Al2 N1 P1 in #156 by LDA -> lowest Γ-point phonon frequency excluding acoustic modes (imaginary reported as negative) 144.8 1/cm
Ge2 S1 Se1 in #31, at p = 3 GPa by rVV10 -> lowest Γ-point phonon frequency excluding acoustic modes (imaginary reported as negative) 40.56 1/cm
delafossite CuRhO2 in #166, biaxially strained by +3.6% in the (0001) plane by PBE -> lowest Γ-point phonon frequency excluding acoustic modes (imaginary reported as negative) 133.4 1/cm
fluorite-type NiSi2, [001] axis strained by -2.4%, remaining dimensions unchanged by PET-OMAD-S (machine-learned potential) -> lowest Γ-point phonon frequency excluding acoustic modes (imaginary reported as negative) 321.9 1/cm
PtPd3Ge2Si2 in Amm2 by MACE-MPA-0 (machine-learned potential) -> lowest Γ-point phonon frequency excluding acoustic modes (imaginary reported as negative) 69.58 1/cm
Co2 Ir1 in #12 by MACE-MPA-0 (machine-learned potential) -> lowest Γ-point phonon frequency excluding acoustic modes (imaginary reported as negative) 98.62 1/cm
Al1 In1 in #123, +3% [001] uniaxial strain by PBE -> lowest Γ-point phonon frequency excluding acoustic modes (imaginary reported as negative) 89.60 1/cm
Ge3 N8 Si1 Sn2 in #5 by MACE-MPA-0+D3(BJ) (machine-learned potential) -> lowest Γ-point phonon frequency excluding acoustic modes (imaginary reported as negative) 99.17 1/cm
Mo1 S1 Se1, two-dimensional (2D) nanosheet, under an in-plane biaxial strain of +4.8% by LDA -> lowest Γ-point phonon frequency excluding acoustic modes (imaginary reported as negative) 113.7 1/cm
Be2 Hg1 Se1 Te2 in #119 by PET-OMAD-S (machine-learned potential) -> lowest Γ-point phonon frequency excluding acoustic modes (imaginary reported as negative) 35.92 1/cm
1T-HfS2 in P-3m1, -1% biaxial strain in the (0001) plane by LDA -> lowest Γ-point phonon frequency excluding acoustic modes (imaginary reported as negative) 154.4 1/cm
RbLuSe2 in R-3m, +4.5% shear strain between [11-20] and [1-100] by revPBE+D3 -> lowest Γ-point phonon frequency excluding acoustic modes (imaginary reported as negative) 59.48 1/cm
Ta1 Te4 in #124, ε_biax = -3.6% in the (001) plane, all other strains zero by PBEsol -> lowest Γ-point phonon frequency excluding acoustic modes (imaginary reported as negative) -29.08 1/cm
B1 PbTe, -1.5% [111] uniaxial strain by GFN1-xTB (tight binding) -> lowest Γ-point phonon frequency excluding acoustic modes (imaginary reported as negative) -25.21 1/cm
B1 N1 in #187, shear strain of +1.5% between the [1-100] and [0001] directions by GFN1-xTB (tight binding) (remark: doubtful: differences from other cells or methods may come from unequal k-meshes, smearings or other settings) -> lowest Γ-point phonon frequency excluding acoustic modes (imaginary reported as negative) 11.73 1/cm
ZrPtS2Se2, sheet, +0.75% biaxial strain in its plane by r²SCAN -> lowest Γ-point phonon frequency excluding acoustic modes (imaginary reported as negative) 65.47 1/cm
YAl2 in Fd-3m, +1% biaxial strain in the (001) plane by PBEsol -> lowest Γ-point phonon frequency excluding acoustic modes (imaginary reported as negative) 153.7 1/cm
F1 N1 Ni2 in #115 by LDA (remark: doubtful) -> lowest Γ-point phonon frequency excluding acoustic modes (imaginary reported as negative) 181.7 1/cm
As3 Ga2 In1 in #44, +1.5% [001] uniaxial strain by GFN1-xTB (tight binding) -> lowest Γ-point phonon frequency excluding acoustic modes (imaginary reported as negative) 37.37 1/cm
Mg2HfTiO6 in I4mm by SevenNet-0 (machine-learned potential) -> lowest Γ-point phonon frequency excluding acoustic modes (imaginary reported as negative) -175.2 1/cm
Ge2 Hf2 I1 P1 in #99 by PET-OMat-S (machine-learned potential) -> lowest Γ-point phonon frequency excluding acoustic modes (imaginary reported as negative) 72.72 1/cm
Ni3 Pd1 Si4 in #6 by PET-OMat-S (machine-learned potential) -> lowest Γ-point phonon frequency excluding acoustic modes (imaginary reported as negative) 124.7 1/cm
Al3 B1 N2 P2 in #6 by PET-OMat-S (machine-learned potential) -> lowest Γ-point phonon frequency excluding acoustic modes (imaginary reported as negative) 150.1 1/cm
Ba1 F3 In1 in #221 by PBE -> lowest Γ-point phonon frequency excluding acoustic modes (imaginary reported as negative) -201.8 1/cm
InGa2AlAs4 in P-4m2 by PET-OMAD-S+D3(BJ) (machine-learned potential) -> lowest Γ-point phonon frequency excluding acoustic modes (imaginary reported as negative) 45.97 1/cm
Hf1 O4 Ti1 in #115 by PBE -> lowest Γ-point phonon frequency excluding acoustic modes (imaginary reported as negative) -133.6 1/cm, relative permittivity εr (electronic contribution, averaged over directions) 6.624
Ge1 Hf1 Se6 Si1 in #3 by MACE-MPA-0 (machine-learned potential) -> lowest Γ-point phonon frequency excluding acoustic modes (imaginary reported as negative) -47.32 1/cm
low quartz (SiO2), biaxially strained by +1% in the (0001) plane by non-SCC DFTB (tight binding) -> lowest Γ-point phonon frequency excluding acoustic modes (imaginary reported as negative) 104.2 1/cm
Ge1 Si1 in #51, at p = 1.5 GPa by Tersoff (force field) -> lowest Γ-point phonon frequency excluding acoustic modes (imaginary reported as negative) 180.3 1/cm
Ge1 O4 Sn1 in #65, -1.5% [010] uniaxial strain by SevenNet-l3i5 (machine-learned potential) -> lowest Γ-point phonon frequency excluding acoustic modes (imaginary reported as negative) 119.1 1/cm
GeSn7 in P-43m by PW91 -> lowest Γ-point phonon frequency excluding acoustic modes (imaginary reported as negative) 38.31 1/cm
Hg4Zn4S7Se in P3m1 by Stillinger-Weber (force field) -> lowest Γ-point phonon frequency excluding acoustic modes (imaginary reported as negative) 23.11 1/cm